Relaxed structures from a DFT study of Ir on Pd's site at the 1/2⟨110⟩ edge dislocation in Pd (Fm-3m)

They can include metastable forms and reference structures, such as a clean host or a free molecule. Learned potentials proposed many of the starting structures, and made any amorphous part.

The defect in the dipole's cell (IrPd743), relaxed in PBEsol with the first 504 atoms held:
744
Lattice="42.7653 0 0 0.0709 26.8455 2.3746 0 0 9.4982" pbc="T T T"
Pd 17.099 1.223 0.717
Pd 42.672 1.163 0.729
Pd 2.759 1.301 0.702
Pd 5.615 1.403 0.681
Pd 8.49 1.445 0.675
Pd 11.375 1.429 0.677
Pd 14.242 1.353 0.69
Pd 28.56 7.422 0.691
Pd 31.296 7.415 0.692
Pd 34.032 7.45 0.688
Pd 25.825 7.469 0.686
Pd 36.768 7.527 0.678
Pd 23.094 7.56 0.677
Pd 17.703 7.836 0.699
Pd 2.09 7.926 0.721
Pd 36.985 0.884 0.775
Pd 39.826 1.018 0.753
Pd 15.075 7.994 0.783
Pd 4.701 8.055 0.832
Pd 12.482 8.064 0.921
Pd 9.889 8.043 1.013
Pd 7.291 8.064 0.969
Pd 1.243 3.424 1.444
Pd 15.761 3.484 1.424
Pd 4.111 3.552 1.403
Pd 7.01 3.616 1.367
Pd 9.948 3.619 1.358
Pd 12.875 3.589 1.381
Pd 35.514 3.035 1.523
Pd 38.33 3.146 1.502
Pd 18.623 3.336 1.463
Pd 41.16 3.28 1.475
Pd 27.237 9.691 1.487
Pd 29.941 9.666 1.484
Pd 32.646 9.678 1.485
Pd 35.349 9.732 1.488
Pd 24.538 9.759 1.493
Pd 38.043 9.832 1.492
Pd 21.853 9.876 1.502
Pd 19.187 10.027 1.525
Pd 40.721 9.968 1.505
Pd 0.616 10.122 1.538
Pd 16.535 10.191 1.566
Pd 3.267 10.27 1.586
Pd 5.924 10.349 1.65
Pd 13.882 10.313 1.624
Pd 37.923 16.639 1.573
Pd 40.577 16.795 1.613
Pd 0.483 16.94 1.633
Pd 16.674 16.993 1.633
Pd 3.171 17.056 1.639
Pd 5.872 17.128 1.643
Pd 11.281 17.143 1.644
Pd 13.982 17.092 1.639
Pd 8.577 17.154 1.645
Pd 11.226 10.348 1.686
Pd 8.577 10.352 1.699
Pd 8.475 5.786 1.98
Pd 11.438 5.781 2
Pd 14.426 5.729 2.107
Pd 5.493 5.775 2.059
Pd 39.642 5.413 2.242
Pd 20.17 5.457 2.229
Pd 42.453 5.544 2.21
Pd 17.334 5.599 2.187
Pd 2.546 5.68 2.16
Pd 25.754 5.236 2.28
Pd 28.529 5.183 2.29
Pd 31.3 5.176 2.292
Pd 34.073 5.216 2.284
Pd 22.97 5.331 2.259
Pd 36.852 5.298 2.267
Pd 33.977 11.957 2.293
Pd 36.66 12.037 2.307
Pd 39.332 12.167 2.324
Pd 41.996 12.32 2.348
Pd 4.317 26.004 2.342
Pd 12.827 26.043 2.337
Pd 7.152 26.075 2.332
Pd 9.99 26.089 2.332
Pd 17.918 12.384 2.362
Pd 1.894 12.47 2.375
Pd 15.253 12.525 2.39
Pd 4.564 12.58 2.404
Pd 7.238 12.622 2.434
Pd 9.909 12.623 2.443
Pd 12.581 12.602 2.422
Pd 39.099 18.989 2.442
Pd 4.473 19.346 2.444
Pd 15.414 19.299 2.449
Pd 7.209 19.397 2.438
Pd 9.945 19.406 2.438
Pd 12.681 19.374 2.441
Pd 38.553 25.603 2.409
Pd 41.402 25.748 2.385
Pd 1.48 25.888 2.362
Pd 15.665 25.943 2.352
Pd 41.786 19.131 2.461
Pd 1.74 19.254 2.455
Pd 9.933 1.444 3.05
Pd 21.734 7.62 3.048
Pd 38.132 7.58 3.047
Pd 40.849 7.706 3.042
Pd 38.405 0.949 3.139
Pd 41.248 1.09 3.115
Pd 1.333 1.235 3.09
Pd 15.671 1.293 3.078
Pd 4.186 1.359 3.065
Pd 7.05 1.432 3.051
Pd 12.811 1.399 3.056
Pd 27.192 7.44 3.064
Pd 29.928 7.414 3.066
Pd 32.664 7.428 3.065
Pd 24.458 7.51 3.056
Pd 35.4 7.484 3.058
Pd 0.767 7.849 3.065
Pd 19.036 7.759 3.056
Pd 16.382 7.917 3.107
Pd 3.401 8 3.143
Pd 37.971 14.367 3.131
Pd 13.777 8.047 3.224
Pd 40.634 14.519 3.158
Pd 0.533 14.671 3.181
Pd 16.62 14.729 3.186
Pd 3.207 14.797 3.197
Pd 13.942 14.833 3.203
Pd 5.89 14.87 3.212
Pd 8.575 14.893 3.223
Pd 11.259 14.882 3.219
Pd 3.027 21.535 3.233
Pd 5.805 21.612 3.218
Pd 8.577 21.646 3.212
Pd 11.348 21.633 3.215
Pd 14.124 21.575 3.226
Pd 5.997 8.076 3.279
Pd 40.196 21.293 3.289
Pd 0.238 21.423 3.258
Pd 8.589 8.047 3.383
Pd 11.187 8.053 3.356
Pd 8.476 3.621 3.733
Pd 11.417 3.611 3.74
Pd 17.194 3.412 3.819
Pd 42.581 3.352 3.835
Pd 2.674 3.493 3.799
Pd 14.322 3.546 3.776
Pd 5.555 3.595 3.758
Pd 34.11 2.994 3.905
Pd 36.921 3.086 3.888
Pd 39.743 3.211 3.863
Pd 20.046 3.261 3.853
Pd 25.887 9.719 3.865
Pd 28.589 9.673 3.86
Pd 31.293 9.667 3.858
Pd 33.998 9.699 3.861
Pd 23.193 9.812 3.871
Pd 36.698 9.776 3.864
Pd 20.518 9.949 3.886
Pd 39.384 9.897 3.871
Pd 42.053 10.044 3.894
Pd 17.86 10.109 3.918
Pd 1.941 10.2 3.935
Pd 4.595 10.321 3.991
Pd 12.553 10.34 4.032
Pd 15.209 10.262 3.968
Pd 39.249 16.718 3.97
Pd 41.91 16.87 4
Pd 1.825 17.003 4.012
Pd 15.33 17.049 4.011
Pd 4.52 17.098 4.015
Pd 7.224 17.146 4.019
Pd 12.632 17.124 4.016
Pd 9.929 17.153 4.02
Pd 41.49 23.557 4.024
Pd 1.553 23.69 3.998
Pd 15.594 23.741 3.99
Pd 4.367 23.796 3.978
Pd 12.782 23.831 3.973
Pd 7.174 23.86 3.968
Pd 9.977 23.872 3.967
Pd 9.901 10.349 4.076
Pd 7.252 10.355 4.055
Pd 38.644 23.414 4.054
Pd 6.989 5.788 4.382
Pd 9.954 5.783 4.352
Pd 12.933 5.767 4.423
Pd 4.006 5.738 4.491
Pd 15.892 5.67 4.529
Pd 24.363 5.279 4.645
Pd 21.572 5.391 4.62
Pd 38.245 5.352 4.63
Pd 18.758 5.527 4.585
Pd 41.043 5.477 4.601
Pd 1.108 5.613 4.563
Pd 27.142 5.204 4.661
Pd 29.914 5.174 4.666
Pd 32.686 5.19 4.664
Pd 35.461 5.252 4.652
Pd 35.319 11.989 4.675
Pd 37.998 12.097 4.69
Pd 40.665 12.242 4.71
Pd 19.249 12.303 4.723
Pd 0.562 12.397 4.736
Pd 42.824 25.82 4.747
Pd 2.899 25.951 4.726
Pd 5.735 26.046 4.71
Pd 14.246 25.999 4.718
Pd 8.571 26.089 4.706
Pd 11.409 26.073 4.708
Pd 3.228 12.533 4.763
Pd 16.587 12.46 4.75
Pd 5.901 12.609 4.794
Pd 8.574 12.625 4.817
Pd 11.244 12.617 4.81
Pd 13.917 12.572 4.78
Pd 37.772 18.913 4.79
Pd 40.437 19.062 4.831
Pd 0.378 19.195 4.834
Pd 3.105 19.305 4.824
Pd 14.048 19.342 4.819
Pd 5.841 19.377 4.815
Pd 8.577 19.406 4.812
Pd 11.313 19.395 4.813
Pd 37.128 25.535 4.797
Pd 39.978 25.675 4.771
Pd 5.615 1.403 5.43
Pd 8.49 1.445 5.424
Pd 11.375 1.429 5.426
Pd 14.242 1.353 5.44
Pd 28.56 7.422 5.44
Pd 31.296 7.415 5.441
Pd 34.032 7.45 5.437
Pd 25.825 7.469 5.435
Pd 36.768 7.527 5.427
Pd 23.094 7.56 5.426
Pd 39.493 7.641 5.417
Pd 20.381 7.686 5.423
Pd 17.703 7.836 5.448
Pd 42.196 7.776 5.423
Pd 36.985 0.884 5.524
Pd 39.826 1.018 5.502
Pd 17.099 1.223 5.466
Pd 42.672 1.163 5.478
Pd 2.759 1.301 5.452
Pd 2.09 7.926 5.47
Pd 15.075 7.994 5.532
Pd 36.638 14.301 5.492
Pd 39.303 14.441 5.519
Pd 41.965 14.597 5.545
Pd 4.701 8.055 5.581
Pd 1.869 14.739 5.564
Pd 17.954 14.658 5.551
Pd 4.548 14.841 5.579
Pd 15.282 14.788 5.569
Pd 7.233 14.886 5.593
Pd 9.917 14.891 5.597
Pd 12.601 14.864 5.586
Pd 41.603 21.359 5.647
Pd 1.634 21.482 5.619
Pd 15.515 21.529 5.611
Pd 4.417 21.579 5.599
Pd 7.191 21.635 5.588
Pd 9.963 21.645 5.587
Pd 12.735 21.609 5.594
Pd 7.291 8.064 5.718
Pd 12.482 8.064 5.67
Pd 38.778 21.224 5.683
Pd 9.889 8.043 5.763
Pd 7.01 3.616 6.116
Pd 9.948 3.619 6.107
Pd 12.875 3.589 6.13
Pd 18.623 3.336 6.212
Pd 41.16 3.28 6.225
Pd 1.243 3.424 6.193
Pd 15.761 3.484 6.173
Pd 4.111 3.552 6.153
Pd 27.237 9.691 6.236
Pd 29.941 9.666 6.233
Pd 32.646 9.678 6.234
Pd 35.349 9.732 6.237
Pd 24.538 9.759 6.242
Pd 38.043 9.832 6.241
Pd 35.514 3.035 6.272
Pd 38.33 3.146 6.251
Pd 21.853 9.876 6.251
Pd 19.187 10.027 6.274
Pd 40.721 9.968 6.254
Pd 0.616 10.122 6.287
Pd 16.535 10.191 6.316
Pd 3.267 10.27 6.336
Pd 37.923 16.639 6.322
Pd 5.771 23.834 6.346
Pd 8.575 23.873 6.341
Pd 11.379 23.858 6.343
Pd 5.924 10.349 6.399
Pd 11.226 10.348 6.435
Pd 13.882 10.313 6.373
Pd 8.577 10.352 6.448
Pd 40.577 16.795 6.362
Pd 0.483 16.94 6.382
Pd 16.674 16.993 6.382
Pd 3.171 17.056 6.388
Pd 5.872 17.128 6.392
Pd 11.281 17.143 6.393
Pd 13.982 17.092 6.388
Pd 8.577 17.154 6.395
Pd 40.069 23.486 6.413
Pd 0.141 23.626 6.385
Pd 2.961 23.748 6.362
Pd 14.187 23.792 6.355
Pd 8.475 5.786 6.729
Pd 11.438 5.781 6.749
Pd 5.493 5.775 6.808
Pd 17.334 5.599 6.937
Pd 2.546 5.68 6.909
Pd 14.426 5.729 6.856
Pd 25.754 5.236 7.029
Pd 28.529 5.183 7.039
Pd 31.3 5.176 7.041
Pd 34.073 5.216 7.034
Pd 22.97 5.331 7.008
Pd 36.852 5.298 7.016
Pd 39.642 5.413 6.991
Pd 20.17 5.457 6.978
Pd 42.453 5.544 6.959
Pd 33.977 11.957 7.042
Pd 36.66 12.037 7.057
Pd 39.332 12.167 7.073
Pd 41.996 12.32 7.097
Pd 17.918 12.384 7.111
Pd 1.894 12.47 7.124
Pd 15.253 12.525 7.139
Pd 41.402 25.748 7.134
Pd 1.48 25.888 7.111
Pd 15.665 25.943 7.102
Pd 4.317 26.004 7.091
Pd 12.827 26.043 7.086
Pd 7.152 26.075 7.082
Pd 9.99 26.089 7.081
Pd 4.564 12.58 7.153
Pd 7.238 12.622 7.183
Pd 9.909 12.623 7.192
Pd 12.581 12.602 7.171
Pd 39.099 18.989 7.191
Pd 41.786 19.131 7.21
Pd 1.74 19.254 7.204
Pd 4.473 19.346 7.193
Pd 15.414 19.299 7.198
Pd 7.209 19.397 7.187
Pd 9.945 19.406 7.187
Pd 12.681 19.374 7.19
Pd 38.553 25.603 7.159
Pd 1.333 1.235 7.839
Pd 15.671 1.293 7.827
Pd 4.186 1.359 7.814
Pd 7.05 1.432 7.799
Pd 9.933 1.444 7.799
Pd 12.811 1.399 7.805
Pd 27.192 7.44 7.813
Pd 29.928 7.414 7.815
Pd 32.664 7.428 7.814
Pd 24.458 7.51 7.805
Pd 35.4 7.484 7.807
Pd 21.734 7.62 7.797
Pd 38.132 7.58 7.796
Pd 40.849 7.706 7.791
Pd 0.767 7.849 7.814
Pd 19.036 7.759 7.804
Pd 38.405 0.949 7.887
Pd 41.248 1.09 7.864
Pd 16.382 7.917 7.856
Pd 3.401 8 7.892
Pd 37.971 14.367 7.88
Pd 40.634 14.519 7.907
Pd 0.533 14.671 7.93
Pd 16.62 14.729 7.935
Pd 3.207 14.797 7.946
Pd 13.777 8.047 7.973
Pd 5.997 8.076 8.028
Pd 13.942 14.833 7.953
Pd 5.89 14.87 7.961
Pd 8.575 14.893 7.972
Pd 11.259 14.883 7.968
Pd 40.196 21.293 8.038
Pd 0.238 21.423 8.007
Pd 3.027 21.535 7.982
Pd 5.805 21.612 7.967
Pd 8.577 21.646 7.961
Pd 11.348 21.633 7.964
Pd 14.124 21.575 7.975
Pd 8.589 8.047 8.132
Pd 11.187 8.053 8.105
Pd 2.674 3.493 8.548
Pd 14.322 3.546 8.525
Pd 5.555 3.595 8.507
Pd 8.476 3.621 8.482
Pd 11.417 3.611 8.489
Pd 36.921 3.086 8.637
Pd 39.743 3.211 8.612
Pd 20.046 3.261 8.602
Pd 17.194 3.412 8.568
Pd 42.581 3.352 8.584
Pd 25.887 9.719 8.614
Pd 28.589 9.673 8.609
Pd 31.293 9.667 8.607
Pd 33.998 9.699 8.61
Pd 23.193 9.812 8.62
Pd 36.698 9.776 8.613
Pd 20.518 9.949 8.635
Pd 39.384 9.897 8.62
Pd 42.053 10.044 8.642
Pd 34.11 2.994 8.654
Pd 17.86 10.109 8.667
Pd 1.941 10.2 8.684
Pd 4.595 10.321 8.74
Pd 15.209 10.262 8.717
Pd 39.249 16.718 8.719
Pd 41.91 16.87 8.749
Pd 1.553 23.69 8.748
Pd 15.594 23.741 8.739
Pd 4.367 23.796 8.727
Pd 12.782 23.831 8.722
Pd 7.174 23.86 8.717
Pd 9.977 23.872 8.716
Pd 9.901 10.349 8.825
Pd 12.553 10.34 8.781
Pd 7.252 10.355 8.804
Pd 1.825 17.003 8.761
Pd 15.33 17.049 8.76
Pd 4.52 17.098 8.764
Pd 7.224 17.146 8.768
Pd 12.632 17.124 8.765
Pd 9.929 17.153 8.769
Pd 38.644 23.414 8.804
Pd 41.49 23.557 8.773
Pd 6.989 5.788 9.131
Pd 9.954 5.783 9.101
Pd 4.006 5.738 9.24
Pd 12.933 5.767 9.172
Pd 18.758 5.527 9.334
Pd 1.108 5.613 9.312
Pd 15.892 5.67 9.278
Pd 27.142 5.204 9.41
Pd 29.914 5.174 9.415
Pd 32.686 5.19 9.413
Pd 24.363 5.279 9.394
Pd 35.461 5.252 9.401
Pd 21.572 5.391 9.368
Pd 38.245 5.352 9.379
Pd 41.043 5.477 9.35
Pd 35.319 11.989 9.424
Pd 37.998 12.097 9.438
Pd 40.665 12.242 9.459
Pd 19.249 12.303 9.472
Pd 0.562 12.397 9.485
Pd 3.228 12.533 9.512
Pd 16.587 12.46 9.499
Pd 5.901 12.609 9.543
Pd 13.917 12.572 9.529
Pd 37.772 18.913 9.539
Pd 37.128 25.535 9.546
Pd 39.978 25.675 9.52
Pd 42.824 25.82 9.496
Pd 2.899 25.951 9.474
Pd 5.735 26.046 9.459
Pd 14.246 25.999 9.467
Pd 8.571 26.089 9.455
Pd 11.409 26.073 9.457
Pd 8.574 12.625 9.566
Pd 11.244 12.617 9.559
Pd 40.437 19.062 9.58
Pd 0.378 19.195 9.583
Pd 3.105 19.305 9.573
Pd 14.048 19.342 9.568
Pd 5.841 19.377 9.564
Pd 8.577 19.406 9.561
Pd 11.313 19.395 9.562
Pd 39.493 7.641 10.166
Pd 20.381 7.686 10.172
Pd 42.196 7.776 10.172
Pd 36.638 14.301 10.241
Pd 39.303 14.441 10.268
Pd 41.965 14.597 10.294
Pd 1.869 14.739 10.313
Pd 17.954 14.658 10.3
Pd 4.548 14.841 10.328
Pd 15.282 14.788 10.318
Pd 7.233 14.886 10.342
Pd 9.917 14.891 10.346
Pd 12.601 14.864 10.335
Pd 4.417 21.579 10.348
Pd 7.191 21.635 10.337
Pd 9.963 21.645 10.336
Pd 12.735 21.609 10.343
Pd 38.778 21.224 10.432
Pd 41.603 21.359 10.396
Pd 1.634 21.482 10.368
Pd 15.515 21.529 10.36
Pd 0.141 23.626 11.134
Pd 2.961 23.748 11.111
Pd 5.771 23.834 11.095
Pd 14.187 23.792 11.104
Pd 8.575 23.873 11.09
Pd 11.379 23.858 11.092
Pd 40.069 23.486 11.162
Pd 19.954 1.068 0.745
Pd 28.48 0.748 0.805
Pd 31.318 0.736 0.803
Pd 25.637 0.811 0.798
Pd 34.152 0.783 0.794
Pd 22.8 0.922 0.775
Pd 29.906 2.949 1.54
Pd 27.099 2.983 1.534
Pd 32.71 2.967 1.537
Pd 24.286 3.066 1.521
Pd 21.463 3.188 1.494
Pd 24.652 16.547 1.52
Pd 35.269 16.509 1.518
Pd 21.999 16.681 1.575
Pd 19.345 16.852 1.612
Pd 28.661 18.776 2.128
Pd 31.264 18.771 2.122
Pd 33.857 18.746 2.238
Pd 26.069 18.813 2.219
Pd 28.608 11.938 2.281
Pd 31.292 11.929 2.28
Pd 25.926 11.981 2.296
Pd 23.248 12.075 2.316
Pd 20.579 12.219 2.336
Pd 36.458 18.836 2.371
Pd 23.461 18.869 2.372
Pd 20.823 19.039 2.442
Pd 24.232 25.497 2.439
Pd 35.701 25.473 2.436
Pd 21.37 25.645 2.406
Pd 18.513 25.802 2.376
Pd 18.134 19.187 2.457
Pd 27.083 25.425 2.467
Pd 29.953 25.371 2.463
Pd 32.841 25.394 2.457
Pd 21.377 0.994 3.135
Pd 18.528 1.146 3.105
Pd 27.285 14.221 3.071
Pd 29.956 14.199 3.056
Pd 32.627 14.201 3.071
Pd 24.614 14.286 3.105
Pd 35.302 14.25 3.102
Pd 21.946 14.412 3.136
Pd 29.9 0.736 3.179
Pd 27.058 0.774 3.177
Pd 32.735 0.752 3.174
Pd 35.568 0.828 3.16
Pd 24.218 0.862 3.163
Pd 19.285 14.577 3.163
Pd 16.913 21.476 3.25
Pd 22.585 21.195 3.334
Pd 37.345 21.155 3.335
Pd 19.727 21.345 3.283
Pd 25.537 21.096 3.419
Pd 34.407 21.05 3.428
Pd 28.439 21.049 3.496
Pd 31.418 21.034 3.519
Pd 28.635 16.477 3.804
Pd 31.283 16.469 3.804
Pd 25.694 3.018 3.904
Pd 28.503 2.959 3.913
Pd 31.308 2.951 3.914
Pd 22.877 3.123 3.884
Pd 25.98 16.514 3.852
Pd 33.939 16.477 3.859
Pd 23.324 16.605 3.925
Pd 36.596 16.566 3.922
Pd 20.673 16.769 3.971
Pd 18.011 16.927 3.999
Pd 18.427 23.611 4.015
Pd 32.884 23.205 4.135
Pd 24.144 23.316 4.104
Pd 35.777 23.279 4.094
Pd 21.279 23.457 4.05
Pd 27.034 23.249 4.166
Pd 29.952 23.204 4.159
Pd 29.96 18.782 4.482
Pd 32.56 18.752 4.544
Pd 27.36 18.764 4.551
Pd 29.95 11.929 4.653
Pd 32.634 11.938 4.66
Pd 24.586 12.02 4.68
Pd 27.268 11.953 4.662
Pd 21.912 12.142 4.699
Pd 24.769 18.815 4.678
Pd 35.154 18.775 4.684
Pd 17.088 25.876 4.737
Pd 22.152 18.957 4.789
Pd 19.485 19.117 4.828
Pd 16.777 19.247 4.829
Pd 28.524 25.398 4.846
Pd 31.404 25.38 4.833
Pd 34.273 25.425 4.822
Pd 25.647 25.46 4.837
Pd 22.794 25.574 4.797
Pd 19.94 25.724 4.764
Pd 28.621 14.204 5.434
Pd 31.291 14.197 5.435
Pd 25.638 0.808 5.545
Pd 34.152 0.783 5.543
Pd 22.798 0.923 5.525
Pd 19.953 1.069 5.495
Pd 25.95 14.241 5.461
Pd 33.964 14.218 5.461
Pd 23.279 14.339 5.496
Pd 20.615 14.494 5.524
Pd 28.479 0.746 5.552
Pd 31.32 0.738 5.553
Pd 18.316 21.413 5.64
Pd 35.889 21.093 5.749
Pd 21.15 21.271 5.681
Pd 24.053 21.13 5.759
Pd 29.928 21.04 5.9
Pd 32.907 21.032 5.859
Pd 26.994 21.051 5.863
Pd 21.464 3.188 6.244
Pd 27.308 16.48 6.198
Pd 29.957 16.476 6.171
Pd 32.609 16.467 6.202
Pd 29.905 2.948 6.289
Pd 27.099 2.981 6.284
Pd 32.709 2.967 6.286
Pd 24.287 3.064 6.27
Pd 24.652 16.541 6.264
Pd 35.268 16.509 6.267
Pd 21.998 16.682 6.323
Pd 19.344 16.852 6.361
Pd 37.214 23.342 6.447
Pd 22.708 23.38 6.449
Pd 19.849 23.535 6.406
Pd 17.008 23.679 6.376
Pd 28.492 23.218 6.536
Pd 31.422 23.199 6.522
Pd 34.335 23.23 6.491
Pd 25.584 23.261 6.511
Pd 28.657 18.78 6.878
Pd 31.26 18.773 6.871
Pd 28.609 11.937 7.031
Pd 31.292 11.929 7.029
Pd 25.927 11.979 7.046
Pd 33.856 18.746 6.987
Pd 26.062 18.767 6.984
Pd 23.248 12.073 7.064
Pd 20.579 12.219 7.085
Pd 36.457 18.836 7.12
Pd 23.462 18.872 7.115
Pd 18.513 25.802 7.125
Pd 20.824 19.039 7.19
Pd 18.135 19.187 7.205
Pd 27.083 25.411 7.222
Pd 29.969 25.383 7.214
Pd 32.843 25.394 7.205
Pd 24.217 25.508 7.192
Pd 35.702 25.473 7.185
Pd 21.365 25.647 7.155
Pd 27.286 14.222 7.821
Pd 29.955 14.2 7.805
Pd 32.626 14.201 7.82
Pd 29.9 0.734 7.929
Pd 27.058 0.771 7.925
Pd 32.737 0.753 7.924
Pd 35.569 0.828 7.91
Pd 24.219 0.858 7.912
Pd 21.377 0.993 7.885
Pd 18.527 1.146 7.855
Pd 24.614 14.279 7.853
Pd 35.302 14.25 7.851
Pd 21.945 14.409 7.885
Pd 19.285 14.577 7.912
Pd 19.727 21.345 8.034
Pd 16.914 21.476 7.999
Pd 22.588 21.193 8.091
Pd 37.344 21.155 8.084
Pd 25.558 21.071 8.23
Pd 34.405 21.05 8.181
Pd 31.422 21.034 8.27
Pd 28.472 21.05 8.287
Pd 22.878 3.122 8.632
Pd 25.982 16.506 8.606
Pd 28.629 16.492 8.556
Pd 31.281 16.468 8.553
Pd 33.938 16.476 8.608
Pd 25.694 3.017 8.653
Pd 28.503 2.959 8.662
Pd 31.307 2.951 8.663
Pd 23.322 16.595 8.671
Pd 36.596 16.566 8.671
Pd 20.672 16.767 8.719
Pd 18.011 16.927 8.748
Pd 24.14 23.313 8.846
Pd 35.778 23.279 8.844
Pd 21.277 23.457 8.8
Pd 18.427 23.611 8.764
Pd 27.038 23.223 8.914
Pd 29.968 23.214 8.904
Pd 32.886 23.208 8.886
Pd 29.961 18.777 9.23
Pd 27.348 18.808 9.308
Pd 32.561 18.752 9.292
Pd 29.95 11.93 9.403
Pd 32.634 11.937 9.409
Pd 24.587 12.019 9.43
Pd 27.268 11.955 9.412
Pd 21.913 12.141 9.448
Pd 24.749 18.786 9.423
Pd 35.154 18.775 9.433
Pd 22.146 18.952 9.539
Pd 22.792 25.572 9.549
Pd 19.939 25.725 9.515
Pd 17.089 25.876 9.487
Pd 19.484 19.117 9.577
Pd 16.777 19.247 9.578
Pd 28.525 25.396 9.589
Pd 31.41 25.383 9.587
Pd 34.275 25.426 9.573
Pd 25.648 25.455 9.578
Pd 25.949 14.245 10.211
Pd 28.621 14.209 10.183
Pd 31.29 14.196 10.184
Pd 33.964 14.217 10.21
Pd 23.279 14.337 10.246
Pd 20.616 14.493 10.273
Pd 21.155 21.27 10.431
Pd 18.315 21.414 10.389
Pd 24.077 21.12 10.512
Pd 35.891 21.093 10.498
Pd 32.899 21.033 10.611
Ir 27.031 21.074 10.617
Pd 29.922 21.038 10.653
Pd 27.306 16.488 10.95
Pd 29.958 16.475 10.92
Pd 32.609 16.465 10.95
Pd 17.008 23.68 11.125
Pd 25.607 23.246 11.243
Pd 34.335 23.23 11.24
Pd 37.213 23.342 11.196
Pd 22.716 23.378 11.197
Pd 19.851 23.535 11.155
Pd 28.474 23.204 11.279
Pd 31.419 23.201 11.275
